Calculated properties

Cs2IrOCl5 (space group Cmcm) | r2SCAN+D3(BJ) | net magnetic moment μ: 0.2 μB per atom
PbS2 (space group Pnnm), (100) surface, 10.8 Å film | r²SCAN | E_vac − E_VBM: 4.6 eV